First-principles data

Sb6S3Se2Te4 (Cm) (pressure: 3 GPa) was studied in rVV10, where its lowest zone-centre optic mode frequency (negative when imaginary) equals 30.70 cm^-1. Within HSE06, sodium digermanate (C2/m) is found to have a calculated band-gap energy of 3.9 eV.